CoIn2 (space group Fddd), (010) surface, 4.7 Å thick layer
functional: HSE06
remark: doubtful: it includes the strain energy of another functional's geometry
surface energy per unit area: 0.3 J/m2

Hf3VC2As2 (space group P3m1), Va_As^{0} (next to 6 Hf), cell size N_atoms = 32
functional: HSE06
density of states N(E) averaged over approximately E_F ± 0.4 eV: 0.309 states/eV per atom

BaMnCO3F2 (space group P63/m), N_O, substitution level 1/18
functional: r2SCAN+rVV10
calculated energy gap between occupied and unoccupied states: 0.575 eV

Sr2Zn5Sn3 (space group Cmm2), Ba_Sr (next to 4 Sn and 12 Zn), substitution level 1/6
functional: PET-MAD-S 1.6 (machine-learned potential)
energy of substitution: -0.1 eV

SnMoTe4 (space group P-6m2), H_i^{0}, cell size N_atoms = 24
functional: LDA
density of states N(E) averaged over approximately E_F ± 0.4 eV: 0.362 states/eV per atom

BaRhIrSn2 (space group I-4m2)
functional: PET-OMat-S (machine-learned potential)
elastic tensor component C44: 33.83 GPa
Hill-averaged Poisson ratio: 0.290
longitudinal sound speed in the polycrystalline material: 3.260 km/s
transverse elastic wave velocity in the polycrystal: 1.773 km/s
elastic Debye temperature θ_D: 202.1 K

TiNi2Ga (space group P4/mmm)
functional: LDA
calculated bandgap energy: 0.0 eV

ZrTiAu6 (space group C2/m), Na substituting for Zr, 1 in 4
functional: r2SCAN
density of states N(E) averaged over approximately E_F ± 0.4 eV: 0.576 states/eV per atom

Sc3SiC (space group Pm-3m), As substituting for Si, 1 in 7
functional: GAM
density of states N(E) averaged over approximately E_F ± 0.4 eV: 0.458 states/eV per atom

TiAl6 (space group C2/m), (100) surface, 4.7 Å thick layer
functional: TM
remark: doubtful: it includes the strain energy of another functional's geometry
surface energy per unit area: 1.3 J/m2

Zr2Co2Al (space group Immm), (010) surface, 15.6 Å film
functional: r2SCAN
calculated bandgap energy: 0.0 eV

hexagonal Ga2S3, Cd_Ga (site 2 of 2), substitution level 1/12
functional: BEEF-vdW
total spin moment m_s of the cell: 1 μ_B
largest on-site spin moment: 0.337 μ_B

NbMoS2Se2, Te substituting for S (next to 1 Mo and 2 Nb) in a sheet, 1 in 12
functional: r2SCAN
energy of substitution: 1.1 eV

Mg14YSn (space group P-6m2), Sn_Mg^{0} (next to 12 Mg), vs. pure elements, 32 atoms/cell
functional: r2SCAN
E_form: -0.2 eV

Nb2Co3Al (space group P63/mmc)
functional: r2SCAN+rVV10
E_form: -0.2 eV/atom

KPtO6I (space group P312), F substituting for O, 1 in 18
functional: HSE06
unit-cell edge length a: 5.195 Å
c-axis length: 6.051 Å
mean dopant–neighbour distance over the 2 closest atoms: 2.257 Å
volume change per atom: 2.023 %

Sr2InTaO6 (space group C2/m)
functional: r2SCAN
unit-cell edge length a: 9.940 Å
b-axis lattice constant: 5.755 Å
c-axis length: 5.795 Å

BaAu3Si (space group I4mm), v_Au^{0} (9-fold site), vs. pure elements, 25 atoms/cell
functional: HSE06
remark: doubtful: it includes the strain energy of another functional's geometry
E_form: 0.6 eV

CrFe5Ni6 (space group C2/m), Ni_Fe^{0} (next to 4 Fe and 8 Ni), cell size N_atoms = 24
functional: HISS
remark: doubtful: the cells may be in different spin or electronic states, so their differences needn't come from the stated change
density of states N(E) averaged over approximately E_F ± 0.4 eV: 0.215 states/eV per atom
degree of spin polarisation around E_F: -3.85 %
total spin moment m_s of the cell: 46.39 μ_B
largest on-site spin moment: 3.530 μ_B

ZrSiC2 (space group P3m1), neutral Li interstitial, 36-atom cell
functional: HSE06
calculated largest gap near E_F: 1.409 eV
calculated energy gap between occupied and unoccupied states: 0.000 eV

Ti3Zn2Ga (space group Cmmm), (100) surface, 7.9 Å thick layer
functional: r2SCAN
surface energy per unit area: 1.8 J/m2

RbNaPtF6 (space group P312)
functional: M06-SX
calculated largest gap near E_F: 5.943 eV
calculated energy gap between occupied and unoccupied states: 5.943 eV

InTaO3 (space group C2/m), (110) surface, 12.5 Å film
functional: LDA
calculated E_g^dir: 1.961 eV

V4Al5 (space group I4/mmm), (001) surface, 3.5 Å thick layer
functional: HSE06
WF: 4.2 eV